Calculated properties

Crystal  Symmetry  Case  Functional  Remark  Result  lab value
Bi2MnFeO6  R3  -  r2SCAN  -  electronic DOS in a window of about ±0.2 eV centered on the Fermi energy 0.358 states/eV per atom; electron spin polarization in an energy window around EF -100 %; maximum atom-resolved spin moment 3.932 μ_B  -
tetragonal CoRuSi4  I4_1/amd  -  MACE-MPA-0 (machine-learned potential)  -  volume 14.0 A^3/atom  -
AsN2Sb  -  freestanding sheet, +1.5% biaxial strain in its plane  HSE06@PBE  -  valence band maximum below the vacuum level 5.43 eV  -
B2 AlNi  -  +2% uniaxial strain along [111]  LDA  without LO-TO splitting  top zone-centre optical mode 319 cm-1  -
trigonal AgLaOSe  P3m1  on the lattice of LaAgOTe  SevenNet-l3i5+D3(BJ) (machine-learned potential)  without LO-TO splitting  top zone-centre optical mode 248 cm-1  -
orthorhombic Hf2N4TiZr  Cmmm  at 2 GPa  PBE  -  electronic DOS in a window of about ±0.2 eV centered on the Fermi energy 0.349 states/eV per atom  -
rock-salt CdS  Fm-3m  -  PBEsol  -  polycrystalline longitudinal sound velocity 4.716 km/s; speed of sound (shear waves, polycrystal) 2.503 km/s; Debye temperature from elastic constants 308.8 K  CdS (P63mc): transverse speed of sound = 1.8 km/s (300 K); CdS (hexagonal, point group 6mm, P63mc): longitudinal speed of sound = 4500 m/s (single crystal, extensional mode); CdS (wurtzite, P63mc): Debye temperature = 219 K (0 K)
tetragonal AsNa3S4  P-42_1c  -1.2% biaxial strain in the (100) plane  PBE+D3(BJ)  -  calculated band gap Eg 1.10 eV  -